Computed values

An In atom (with a share of the trapped electrons; neighbours O at 2.10, 2.19, 2.22 and 2.34 Å; nearest metal In at 2.81 Å; 3.29 Å from the defect) at interstitial H (charge -1; as a hydroxyl; nearest metals In at 2.6 Å, In at 2.7 Å, In at 3.0 Å, In at 3.0 Å and In at 3.1 Å) in amorphous 3:1:2 indium-gallium-zinc oxide was studied in r2SCAN ΔSCF (remark: not checked against measurements; a learned potential made the glass; the structure isn't a minimum in HSE06; it may ionize in a larger cell; metals trap two of the electrons, and in HSE06 such forms are almost never as stable as charge +1; includes a lasting rearrangement of the glass; without the cell's charged background, about 0.2 eV higher per unit of positive charge), where its In 3d XPS binding energy shift vs. the mean over In atoms in the defect-free film equals -0.73 eV.